Relaxed structures from a DFT study of HCN adsorbed on Si-terminated tetragonal WSi2(112) precovered with 12.1 N per nm²

They can include metastable forms and reference structures, such as a clean host or a free molecule. Learned potentials proposed many of the starting structures, and made any amorphous part.

A slab (CHN16Si60W24), relaxed in rev-vdW-DF2 with the first 48 atoms held:
102
Lattice="12.8777 0 0 -3.2607 9.6582 0 0 0 22.5" pbc="T T F"
Si 3.079 3.092 6
Si 9.518 3.092 6
Si -0.154 6.311 6
Si 6.285 6.311 6
Si 3.051 9.531 6
Si 9.49 9.531 6
Si 5.51 2.3 6.67
Si 11.949 2.3 6.67
Si 2.276 5.519 6.67
Si 8.715 5.519 6.67
Si -0.957 8.739 6.67
Si 5.482 8.739 6.67
W 1.479 1.485 7.322
W 7.918 1.485 7.322
W 4.685 4.705 7.322
W 11.124 4.705 7.322
W 1.451 7.924 7.322
W 7.89 7.924 7.322
Si 3.887 0.671 7.973
Si 10.326 0.671 7.973
Si 0.654 3.89 7.973
Si 7.093 3.89 7.973
Si 3.86 7.109 7.973
Si 10.299 7.109 7.973
Si 3.085 3.098 8.643
Si 9.524 3.098 8.643
Si -0.148 6.317 8.643
Si 6.29 6.317 8.643
Si 3.057 9.537 8.643
Si 9.496 9.537 8.643
W 5.493 2.283 9.294
W 11.932 2.283 9.294
W 2.26 5.503 9.294
W 8.699 5.503 9.294
W -0.973 8.722 9.294
W 5.465 8.722 9.294
Si 1.462 1.468 9.946
Si 7.901 1.468 9.946
Si 4.668 4.688 9.946
Si 11.107 4.688 9.946
Si 1.435 7.907 9.946
Si 7.874 7.907 9.946
Si 3.893 0.676 10.616
Si 10.332 0.676 10.616
Si 0.66 3.896 10.616
Si 7.099 3.896 10.616
Si 3.866 7.115 10.616
Si 10.304 7.115 10.616
W 3.062 3.086 11.204
W 9.518 3.128 11.23
W 6.25 6.32 11.248
W 3.044 9.536 11.261
W -0.123 6.331 11.376
W 9.502 9.495 11.366
Si 8.637 5.497 11.943
Si -0.92 8.758 11.901
Si 5.485 2.235 11.976
Si 11.918 2.306 12.001
Si 2.274 5.448 12.072
Si 5.319 8.668 12.174
Si 4.732 4.615 12.35
Si 7.721 7.949 12.494
Si 1.554 1.624 12.585
Si 7.919 1.599 12.554
Si 11.182 4.677 12.616
Si 1.707 7.853 12.56
W 10.309 0.748 13.073
W 10.18 7.295 13.123
W 7.012 4.023 13.241
W 3.864 0.663 13.29
W 0.644 3.875 13.259
W 4.094 6.777 13.452
N 10.405 5.47 14.004
N 4.861 4.487 14.087
Si -0.256 6.942 14.18
N 1.016 8.267 14.245
Si 8.872 9.323 14.176
N 8.379 7.612 14.309
N 7.35 2.142 14.378
Si 3.823 3.098 14.459
Si 11.465 2.521 14.555
Si 9.19 4.525 14.683
Si 7.068 6.518 14.712
Si -1.333 9.522 14.737
Si 5.997 1.136 14.813
Si 9.026 1.853 14.848
N 0.323 5.455 14.814
N 2.245 3.632 14.865
N -1.53 7.843 14.935
Si 2.555 7.988 14.968
Si 5.037 8.749 14.984
N 5.582 7.163 15.105
N 7.656 5.022 15.197
Si 1.938 5.238 15.197
N 9.437 0.279 15.269
N 0.347 0.507 15.327
N 4.555 1.826 15.332
N 9.966 3.185 15.444
C -0.049 1.789 15.592
N 2.962 6.481 15.575
N 3.419 9.354 15.556
H 0.621 2.377 16.228

A slab (CHN16Si60W24), relaxed in rev-vdW-DF2 with the first 48 atoms held:
102
Lattice="12.8777 0 0 -3.2607 9.6582 0 0 0 22.5" pbc="T T F"
Si 3.079 3.092 6
Si 9.518 3.092 6
Si -0.154 6.311 6
Si 6.285 6.311 6
Si 3.051 9.531 6
Si 9.49 9.531 6
Si 5.51 2.3 6.67
Si 11.949 2.3 6.67
Si 2.276 5.519 6.67
Si 8.715 5.519 6.67
Si -0.957 8.739 6.67
Si 5.482 8.739 6.67
W 1.479 1.485 7.322
W 7.918 1.485 7.322
W 4.685 4.705 7.322
W 11.124 4.705 7.322
W 1.451 7.924 7.322
W 7.89 7.924 7.322
Si 3.887 0.671 7.973
Si 10.326 0.671 7.973
Si 0.654 3.89 7.973
Si 7.093 3.89 7.973
Si 3.86 7.109 7.973
Si 10.299 7.109 7.973
Si 3.085 3.098 8.643
Si 9.524 3.098 8.643
Si -0.148 6.317 8.643
Si 6.29 6.317 8.643
Si 3.057 9.537 8.643
Si 9.496 9.537 8.643
W 5.493 2.283 9.294
W 11.932 2.283 9.294
W 2.26 5.503 9.294
W 8.699 5.503 9.294
W -0.973 8.722 9.294
W 5.465 8.722 9.294
Si 1.462 1.468 9.946
Si 7.901 1.468 9.946
Si 4.668 4.688 9.946
Si 11.107 4.688 9.946
Si 1.435 7.907 9.946
Si 7.874 7.907 9.946
Si 3.893 0.676 10.616
Si 10.332 0.676 10.616
Si 0.66 3.896 10.616
Si 7.099 3.896 10.616
Si 3.866 7.115 10.616
Si 10.304 7.115 10.616
W 9.516 3.135 11.229
W 3.053 9.53 11.237
W 9.501 9.537 11.233
W 3.06 3.066 11.257
W 6.264 6.326 11.258
W -0.131 6.309 11.351
Si -0.987 8.774 11.902
Si 5.509 2.229 11.984
Si 11.948 2.276 11.993
Si 2.276 5.449 12.031
Si 8.647 5.479 11.951
Si 5.342 8.645 12.157
Si 4.769 4.589 12.358
Si 7.825 8.051 12.519
Si 7.938 1.565 12.551
Si 1.678 7.886 12.568
Si 1.458 1.564 12.737
Si 11.13 4.666 12.679
W 10.284 0.757 13.031
W 3.97 0.637 13.23
W 10.247 7.222 13.202
W 0.629 3.909 13.254
W 7.048 3.988 13.258
W 4.054 6.773 13.45
Si -0.26 6.916 13.966
N 4.817 4.545 14.101
N 2.129 0.81 14.214
N 10.417 5.423 14.162
N 8.236 7.503 14.311
N 0.898 8.306 14.313
N 7.415 2.057 14.376
Si 3.803 3.147 14.476
Si 11.527 2.467 14.605
Si 6.962 6.274 14.552
Si -2.062 9.115 14.608
Si 5.998 1.106 14.738
Si 9.099 1.793 14.831
Si 9.227 4.473 14.847
N 0.297 5.485 14.766
Si 8.008 9.197 14.781
N 2.208 3.659 14.857
Si 4.974 8.625 14.93
Si 2.474 8.001 14.977
N 5.567 7.062 15.075
N 4.573 1.853 15.241
Si 1.898 5.261 15.204
N 9.54 0.097 15.258
N 7.655 4.893 15.27
N 9.992 3.091 15.534
N 3.429 9.339 15.545
N 12.709 0.16 15.609
N 2.912 6.506 15.597
C -0.252 1.511 15.806
H 0.588 1.971 16.34

A slab (CHN16Si60W24), relaxed in rev-vdW-DF2 with the first 48 atoms held:
102
Lattice="12.8777 0 0 -3.2607 9.6582 0 0 0 22.5" pbc="T T F"
Si 3.079 3.092 6
Si 9.518 3.092 6
Si -0.154 6.311 6
Si 6.285 6.311 6
Si 3.051 9.531 6
Si 9.49 9.531 6
Si 5.51 2.3 6.67
Si 11.949 2.3 6.67
Si 2.276 5.519 6.67
Si 8.715 5.519 6.67
Si -0.957 8.739 6.67
Si 5.482 8.739 6.67
W 1.479 1.485 7.322
W 7.918 1.485 7.322
W 4.685 4.705 7.322
W 11.124 4.705 7.322
W 1.451 7.924 7.322
W 7.89 7.924 7.322
Si 3.887 0.671 7.973
Si 10.326 0.671 7.973
Si 0.654 3.89 7.973
Si 7.093 3.89 7.973
Si 3.86 7.109 7.973
Si 10.299 7.109 7.973
Si 3.085 3.098 8.643
Si 9.524 3.098 8.643
Si -0.148 6.317 8.643
Si 6.29 6.317 8.643
Si 3.057 9.537 8.643
Si 9.496 9.537 8.643
W 5.493 2.283 9.294
W 11.932 2.283 9.294
W 2.26 5.503 9.294
W 8.699 5.503 9.294
W -0.973 8.722 9.294
W 5.465 8.722 9.294
Si 1.462 1.468 9.946
Si 7.901 1.468 9.946
Si 4.668 4.688 9.946
Si 11.107 4.688 9.946
Si 1.435 7.907 9.946
Si 7.874 7.907 9.946
Si 3.893 0.676 10.616
Si 10.332 0.676 10.616
Si 0.66 3.896 10.616
Si 7.099 3.896 10.616
Si 3.866 7.115 10.616
Si 10.304 7.115 10.616
W 3.055 3.075 11.211
W 9.517 3.119 11.244
W 9.498 9.514 11.228
W -0.139 6.317 11.329
W 6.272 6.329 11.268
W 3.055 9.537 11.268
Si 8.631 5.484 11.927
Si -0.992 8.793 11.922
Si 5.472 2.229 11.982
Si 11.954 2.255 11.996
Si 2.268 5.447 12.046
Si 5.361 8.68 12.185
Si 4.701 4.643 12.348
Si 7.799 8.06 12.514
Si 1.489 1.589 12.557
Si 7.956 1.561 12.561
Si 11.151 4.617 12.62
Si 1.681 7.893 12.554
W 10.384 0.739 13.15
W 0.644 3.899 13.225
W 6.984 4.015 13.231
W 3.846 0.68 13.301
W 10.283 7.226 13.27
W 4.035 6.812 13.411
Si -0.197 6.838 13.877
N 10.363 5.425 14.043
N 4.851 4.476 14.075
N 8.322 7.533 14.207
N 7.339 2.106 14.343
N 0.87 8.268 14.291
Si 3.824 3.089 14.435
Si 11.34 2.654 14.549
Si 6.975 6.454 14.558
Si 8.928 9.353 14.598
Si 9.062 4.509 14.653
N -2.35 8.612 14.662
Si 1.822 0.421 14.842
Si 5.976 1.122 14.783
N 2.237 3.615 14.845
N 0.326 5.457 14.76
Si 8.993 1.832 14.883
N 5.534 7.161 15.042
Si 2.446 7.988 14.96
Si 5.008 8.747 15.015
Si 1.942 5.231 15.147
N 7.549 5.008 15.207
N 4.569 1.846 15.345
N 9.404 0.272 15.353
N 9.843 3.216 15.463
N 2.941 6.494 15.532
N 3.369 9.329 15.531
N 0.323 1.073 15.581
C -0.176 2.3 15.72
H 0.307 3.022 16.387

A slab (CHN16Si60W24), relaxed in rev-vdW-DF2 with the first 48 atoms held:
102
Lattice="12.8777 0 0 -3.2607 9.6582 0 0 0 22.5" pbc="T T F"
Si 3.079 3.092 6
Si 9.518 3.092 6
Si -0.154 6.311 6
Si 6.285 6.311 6
Si 3.051 9.531 6
Si 9.49 9.531 6
Si 5.51 2.3 6.67
Si 11.949 2.3 6.67
Si 2.276 5.519 6.67
Si 8.715 5.519 6.67
Si -0.957 8.739 6.67
Si 5.482 8.739 6.67
W 1.479 1.485 7.322
W 7.918 1.485 7.322
W 4.685 4.705 7.322
W 11.124 4.705 7.322
W 1.451 7.924 7.322
W 7.89 7.924 7.322
Si 3.887 0.671 7.973
Si 10.326 0.671 7.973
Si 0.654 3.89 7.973
Si 7.093 3.89 7.973
Si 3.86 7.109 7.973
Si 10.299 7.109 7.973
Si 3.085 3.098 8.643
Si 9.524 3.098 8.643
Si -0.148 6.317 8.643
Si 6.29 6.317 8.643
Si 3.057 9.537 8.643
Si 9.496 9.537 8.643
W 5.493 2.283 9.294
W 11.932 2.283 9.294
W 2.26 5.503 9.294
W 8.699 5.503 9.294
W -0.973 8.722 9.294
W 5.465 8.722 9.294
Si 1.462 1.468 9.946
Si 7.901 1.468 9.946
Si 4.668 4.688 9.946
Si 11.107 4.688 9.946
Si 1.435 7.907 9.946
Si 7.874 7.907 9.946
Si 3.893 0.676 10.616
Si 10.332 0.676 10.616
Si 0.66 3.896 10.616
Si 7.099 3.896 10.616
Si 3.866 7.115 10.616
Si 10.304 7.115 10.616
W -0.127 6.314 11.236
W 6.253 6.285 11.192
W 3.049 9.533 11.214
W 3.054 3.064 11.343
W 9.498 3.105 11.304
W 9.501 9.542 11.281
Si 5.511 2.336 11.935
Si 8.755 5.522 11.867
Si -0.931 8.742 11.869
Si 11.855 2.264 12.035
Si 5.534 8.625 11.979
Si 2.213 5.487 12.103
Si 4.731 4.751 12.492
Si 11.16 4.778 12.486
Si 1.643 7.862 12.512
Si 7.824 1.348 12.622
Si 1.298 1.497 12.558
W 10.163 0.724 13.224
W 4.035 0.751 13.198
W 7.127 4.098 13.246
W 3.938 7.063 13.219
W -2.422 7.173 13.17
W 0.536 3.916 13.34
Si 7.059 6.603 13.497
Si 2.907 2.741 13.93
Si 8.723 8.925 13.912
N 0.931 8.398 14.111
N 2.157 1.052 14.167
N 7.294 2.093 14.215
N 8.502 7.209 14.407
Si 8.962 2.585 14.512
Si 9.345 5.596 14.502
Si -0.335 7.159 14.486
Si 5.394 8.768 14.643
Si 5.62 2.375 14.697
N 5.784 7.024 14.662
N 3.735 8.693 14.686
Si 11.763 1.762 14.837
N -0.651 3.345 14.777
N 2.098 3.671 15.029
N 8.648 4.174 15.007
Si 4.948 5.49 14.994
N 0.484 5.793 14.989
Si 2.22 9.192 14.96
Si 2.049 5.333 15.119
Si -1.902 9.571 15.122
N 5.697 4.003 15.193
N 12.621 0.326 15.316
N 4.873 1.02 15.421
N 3.457 6.147 15.415
N -1.532 7.984 15.392
N 10.029 1.502 15.464
C 9.799 0.138 15.602
H 7.37 9.265 16.082

A slab (N15Si60W24), relaxed in rev-vdW-DF2 with the first 48 atoms held:
99
Lattice="12.8777 0 0 -3.2607 9.6582 0 0 0 22.5" pbc="T T F"
Si 3.079 3.092 6
Si 9.518 3.092 6
Si -0.154 6.311 6
Si 6.285 6.311 6
Si 3.051 9.531 6
Si 9.49 9.531 6
Si 5.51 2.3 6.67
Si 11.949 2.3 6.67
Si 2.276 5.519 6.67
Si 8.715 5.519 6.67
Si -0.957 8.739 6.67
Si 5.482 8.739 6.67
W 1.479 1.485 7.322
W 7.918 1.485 7.322
W 4.685 4.705 7.322
W 11.124 4.705 7.322
W 1.451 7.924 7.322
W 7.89 7.924 7.322
Si 3.887 0.671 7.973
Si 10.326 0.671 7.973
Si 0.654 3.89 7.973
Si 7.093 3.89 7.973
Si 3.86 7.109 7.973
Si 10.299 7.109 7.973
Si 3.085 3.098 8.643
Si 9.524 3.098 8.643
Si -0.148 6.317 8.643
Si 6.29 6.317 8.643
Si 3.057 9.537 8.643
Si 9.496 9.537 8.643
W 5.493 2.283 9.294
W 11.932 2.283 9.294
W 2.26 5.503 9.294
W 8.699 5.503 9.294
W -0.973 8.722 9.294
W 5.465 8.722 9.294
Si 1.462 1.468 9.946
Si 7.901 1.468 9.946
Si 4.668 4.688 9.946
Si 11.107 4.688 9.946
Si 1.435 7.907 9.946
Si 7.874 7.907 9.946
Si 3.893 0.676 10.616
Si 10.332 0.676 10.616
Si 0.66 3.896 10.616
Si 7.099 3.896 10.616
Si 3.866 7.115 10.616
Si 10.304 7.115 10.616
W 9.512 3.131 11.237
W 6.26 6.328 11.24
W 3.058 9.53 11.243
W 9.502 9.53 11.227
W 3.058 3.07 11.256
W -0.137 6.31 11.354
Si 11.974 2.258 11.922
Si 8.629 5.473 11.942
Si -0.991 8.783 11.904
Si 5.506 2.222 11.991
Si 2.278 5.458 12.025
Si 5.353 8.656 12.163
Si 4.768 4.597 12.358
Si 7.823 8.046 12.526
Si 7.976 1.543 12.554
Si 1.671 7.899 12.572
Si 11.107 4.692 12.667
Si 1.45 1.587 12.755
W 10.355 0.739 13.059
W 3.933 0.651 13.25
W 10.223 7.202 13.187
W 0.613 3.929 13.261
W 7.05 3.987 13.257
W 4.055 6.779 13.438
Si -0.267 6.948 13.97
N 4.816 4.542 14.099
N 10.398 5.441 14.169
N 8.252 7.461 14.237
N 2.029 0.824 14.258
N 0.899 8.329 14.32
N 7.432 2.055 14.357
Si 11.516 2.62 14.389
Si 3.794 3.151 14.475
Si 6.967 6.264 14.541
Si -2.188 9.133 14.573
Si 6.005 1.116 14.724
Si 9.118 1.776 14.827
N 2.201 3.679 14.845
Si 9.213 4.477 14.848
N 0.302 5.518 14.757
Si 5.028 8.651 14.904
Si 8.217 9.191 14.907
N 5.574 7.071 15.048
Si 2.484 8.013 14.972
N 9.591 0.116 15.229
N 4.572 1.851 15.231
Si 1.894 5.277 15.213
N 7.645 4.886 15.288
N 10.027 3.092 15.469
N 3.454 9.348 15.51
N 2.924 6.517 15.583
